Computed values

## CaPdO2 (C2/m, monoclinic)
r2SCAN results
net moment: 0.00 μB/atom

## Ni2AlTe (P4/nmm, tetragonal)
r2SCAN+rVV10 results
remark: the magnetic order is undecided
largest atomic moment: 0.08 μB
magnetisation: 0.03 T
size of the spin polarisation at Fermi level: 18 %
lead of parallel spins over the best other order: 0.0 meV per magnetic atom